Simulation summary

We ran harmonic transition-state theory on RPBE//rev-vdW-DF2 on Al(C2H5)2I* → Al(C2H5)2* + I* on Al/Sc-terminated Al3Sc(111) (remark: no saddle, as the path falls straight to the products) and found that its log10 of the probability of reaction per surface impingement from the gas at 300 °C is -0.4.
When a single Co adatom on Al(111) with Ir in a quarter of its top layer is calculated with r2SCAN+rVV10 (remark: a lower site may have been missed; the adatom is metastable, as it's lower once it enters or rearranges the surface; the added element's arrangement is assumed), the energy change on exchange with a top-layer atom is -2.240 eV.
We ran DD-PBE0 on HSE06 geometries on Ge on Si's site next to interstitial Cu in alpha-quartz SiO2 in P3221 (charge +2, spin 1/2, about C1 symmetry, nucleus: Cu with 4 O at 1.88 to 2.24 Å, part of the defect and with the most spin) and found that its ∫(ρ↑ − ρ↓) dV over the atom's Voronoi cell is 0.854 electrons.
We ran r2SCAN ΔSCF on r2SCAN+rVV10 geometries on a surface Hf atom (bonded to 6 O; 0.9 Å below the adsorbate-free surface's top heavy atom) beside reacted AlMe2(OiPr) (split into C4H10AlO (on Hf and O) and CH3 (on Hf)) on bare monoclinic-phase HfO2 (001) substrate (at a coverage of 0.95/nm²) (remark: its lab check passed, but had no case like this; the surface is metastable, as it has a lower form; its calibration, in a metal, may not carry over; other products may be lower; less sure for a transition metal in a compound) and found that its Hf 4f7/2 core-level binding energy (CLBE, from the surface's pre-adsorption vacuum level, aligned to one measured peak) is 22.21 eV.
We ran RPBE on r2SCAN geometries on Ag on Ti's site in amorphous Ti47N33O20 (mean over sites) (remark: not checked against measurements; a learned potential made the glass; some hops don't start from their lowest state; some hops differ from the host atom's; only 2 sites gave a value; sites were chosen for an easy hop of the host's atom) and found that its impurity–vacancy binding energy with a neighboring V_Ti (positive values mean attraction) is -0.24 eV.
When the gas-phase reaction Al(CH3)3 + HOSiH2OSiH2OH → Al(OSiH2OSiH2OH)(CH3)2 + CH4 (path: direct proton transfer from the second OH; second reactant: a molecular model of a pair of neighbouring silanols; surface modeled: silica) is calculated with PBE0-D3(BJ)//ωB97X-D3(BJ) (remark: not checked against measurements), the enthalpy of activation at 298 K (singlet pathway, from separated reactants) is -41.4 kJ mol⁻¹.
When ZrCp(NMe2)3 adsorbed on Si(100)-(2×1), with one F on each dimer atom (non-dissociative adsorption, θ = 0.85 nm⁻²) is calculated with r2SCAN+rVV10 (remark: not checked against measurements; at best metastable, as a reacted form is lower in r2SCAN+rVV10), the ΔE_ads (negative means binding) is -1.51 eV.
We ran r2SCAN on HSE06 geometries on vanadium (V, which isn't a vacancy) on Hf's site in HfSiO4 in I41/amd (charge -1, spin 1, about Cs symmetry) and found that its integrated spin density summed over all Hf sites is 0.01 electrons, its integrated spin density summed over all O sites is 0.09 electrons, its integrated spin density summed over all Si sites is 0.01 electrons and its integrated spin density summed over all V sites is 1.89 electrons.
When GaMe3 adsorbed on bare amorphous Al2O3 (non-dissociative adsorption, θ = 0.90 nm⁻²) is calculated with HSE06-D3//r2SCAN+rVV10 (remark: not checked against measurements; partly dissociated, with a bond stretched by over 18%; one small patch, and a learned potential made the glass; at best metastable, as a reacted form is lower in r2SCAN+rVV10), the ΔE_ads (negative means binding) is -1.97 eV.
We ran LAK on r2SCAN geometries on a Zn atom (with a share of the trapped electrons; neighbours O at 1.97, 2.02 and 2.02 Å; nearest metal Zn at 2.32 Å; 2.17 Å from the defect) at an O vacancy holding one H (charge -1; as H on metal; the missing O was bonded to 5 Zn; nearest metals Zn at 2.0 Å, Zn at 2.0 Å, Zn at 2.2 Å, Zn at 2.4 Å and Zn at 2.5 Å) in amorphous GaZnO_x (Ga/Zn = 1/5) (remark: such values missed their lab check; a learned potential made the glass; it may ionize in a larger cell; metals trap two of the electrons, and in HSE06 such forms are almost never as stable as charge +1) and found that its electric quadrupole interaction constant C_Q(⁶⁷Zn) is -11.4 MHz and its EFG asymmetry parameter η is 0.80.
We ran r2SCAN on In2O3 in Ia-3 (bixbyite-type structure, in shear on (011) along [11-1], other stresses relaxed) and found that its true (Cauchy) shear stress when sheared by 21% is 11.7 GPa, its true (Cauchy) shear stress when sheared by 24.5% is 12.6 GPa and its true (Cauchy) shear stress when sheared by 28% is 12.1 GPa.
We ran DD-RSH-CAM + a hydrogenic model with r2SCAN's band mass on substitutional P on the Sn site (PSn) in tetragonal SnO (remark: an unsure finite-size correction; the host's gap may be too wide; this method missed its lab check) and found that its (+/0) thermodynamic transition level above the valence band edge is 0.55 eV.
When Cr on Zr's site at the prismatic ⟨a⟩ edge dislocation in Zr in P63/mmc (Burgers vector b = 1/3⟨11-20⟩, dislocation line ∥ [0001], glide plane (1-100), defect spacing along the line 10.2 Å) is calculated with PBEsol (remark: the same calculation in r2SCAN missed its lab check in other metals), the segregation energy to the dislocation, sign chosen so that positive means attraction is 0.65 eV.
We ran harmonic transition-state theory on RPBE//rev-vdW-DF2 on AlI3(ad) → AlI2(ad) + I(ad) on Al/Ni-terminated NiAl(110) precovered with CH2CHCH2 at 3.2 × 10¹⁴ cm⁻² (surface cell area 0.94 nm²) (remark: the surface itself rearranges; may be too fast, as any rise to the separated fragments isn't counted) and found that its log10 of the reactive sticking probability at 300 °C, assuming no blocking by the layer is -12.2.
When a vacancy–Ta defect pair (VO–TaHf) in HfZrO4 in Pc (chemically ordered alloy, most stable configuration at every charge state) is calculated with DD-r2SCAN (remark: not checked against measurements), the lowest eigenvalue of the elastic dipole tensor in charge state +3, with the Fermi level at the VBM (positive for lattice expansion) is -9.9 eV, the intermediate principal value of the elastic dipole tensor (positive = expansive) for charge state +3, Fermi level at the VBM is 0.2 eV and the most positive principal value of the elastic dipole tensor for charge state +3, Fermi level pinned at the VBM (positive for an expansive defect) is 8.1 eV.
When a 2-atom Fe cluster on β-Si3N4(10-10) with 4.5 NH2 and 4.5 NH per nm² (lowest form found, unreacted with the surface) is calculated with r2SCAN+rVV10 (remark: this method missed its lab check; the flat form isn't level), the energy per atom relative to the bulk metal is 3.15 eV and the average binding energy per atom of the supported cluster, free-atom reference (positive = bound) is 1.74 eV.
When Mo diffusing by the vacancy mechanism in RuSi in Pm-3m (occupying the Si lattice site, associated with a missing Si atom) is calculated with r2SCAN, the Bader charge on Mo in the most stable configuration is 0.98 e, the Mo magnetic moment in the lowest-energy configuration is 0 μ_B, the defect-induced volume change upon relaxation, lowest-energy state is 0.4 Å³, the shortest Mo–Ru interatomic distance in the most stable configuration is 2.54 Å and the shortest Mo–Si interatomic distance in the most stable configuration is 2.90 Å.
When interstitial Na atom in the vicinity of the SiO2/Si3N4 interface (amorphous Si3N4 layer, 4.4 Å away from interface 2, bonded to 4 nitrogen atom(s) when the charge is +1 and 4 when it is -1) is calculated with HSE06 (remark: one site in one model; this method missed its lab check), the Et − Ev (+1/-1), a-Si3N4 is 2.24 eV, the Ec − E(+1/-1), amorphous Si3N4 is 2.20 eV, the Et − Ev (+1/-1), a-SiO2 is 4.58 eV and the Ec − E(+1/-1), amorphous SiO2 is 2.89 eV.
When polar orthorhombic (Pca21) Hf0.5Zr0.5O2 ((101) film at -3% biaxial strain, one quasi-random Hf16Zr16O64 cell, uniform polarization reversal with the polar and spacer layers swapping roles) is calculated with r2SCAN (remark: not checked against measurements; probably an upper bound), the ferroelectric switching barrier is 16.4 meV per formula unit.
We ran PBEsol on r2SCAN+rVV10 geometries on (0001)-oriented wurtzite Al0.67Sc0.33N between shorted (110)-oriented molybdenum electrodes (8 cation planes thick, ordered alloy with zigzag chains of the rarer cation, bcc Mo strained to fit the film, abrupt single-domain model, with Sc in place of all the outermost cations at its top interface, polarized away from the top interface) (remark: not checked against measurements; carriers spilled into the film in r2SCAN+rVV10, so barriers and fields reflect a pinned band edge, not the interface) and found that its n-type Schottky barrier shift at the top interface with respect to the stoichiometric case is -1.28 eV.
We ran HSE06 on r2SCAN geometries on an H atom (of a hydroxyl; nearest O at 1.000 and 1.74 Å; its O has Zn at 1.92 Å (which has 4 O), Zn at 2.04 Å (4 O), In at 2.35 Å (6 O)) at interstitial H (charge -1; as a hydroxyl; nearest metals Zn at 2.3 Å, Zn at 2.4 Å, In at 2.8 Å, Zn at 3.0 Å and In at 3.0 Å) in amorphous InZnO_x (In/Zn = 1/2) (remark: such values missed their lab check, which had only other elements; a learned potential made the glass; it may ionize in a larger cell; metals trap two of the electrons, and in HSE06 such forms are almost never as stable as charge +1) and found that its ²H quadrupole coupling constant C_Q is 0.197 MHz and its EFG asymmetry parameter η is 0.06.
When an O atom (bonded to 1 In and 2 Ga at 1.79 to 2.12 Å) (the lower in coupling of 2 such) in amorphous indium gallium zinc oxide with an atomic ratio of In:Ga:Zn = 3:2:1 (non-defective cell, melt-quench realization 4) is calculated with r2SCAN (remark: such values missed their lab check; a learned potential made the glass), the ¹⁷O NMR quadrupolar coupling parameter C_Q is 5.35 MHz and the EFG asymmetry parameter η is 0.45.
We ran ωB97M-V/C-PCM//B3LYP-D4 on the aqueous cleavage of the Si-C bond of Si(OH)2-CH2 in the ring Si(OH)2CH2(SiH2CH2) (a cluster model of SiC or SiCO) by acid hydrolysis with H3O⁺ (3 further explicit waters, etchant at 1 mol/L, direct path with no adduct) (remark: this method missed its lab check; probably too high, as the hydronium must stay beside the bond) and found that its free energy of activation ΔG_act (25 °C, max. rise from reactants or any prior minimum) is 111.8 kJ mol⁻¹ and its common logarithm of the transition-state theory (TST) rate per bond per second in 1 molar etchant at 25 °C is -6.8.
When the band of the Si-H stretch of SiH2 bonded to two O (the lower in wavenumber of 2 such; one mode per cell) at the reacting site after the step O-H* + O-SiH3* → (O)2SiH2* + H2 (earlier: SiH3(NiPr2) binds at O-H and loses NiPr2 as HNiPr2) on a-InGaZnO4 (6.9 OH/nm²) (cell area 1.2 nm²) is calculated with PBEsol (remark: not checked against measurements; one small patch, and a learned potential made the glass; the product may have lower forms), the integrated IR absorption intensity per cell, polarised along the surface normal is 11 km/mol.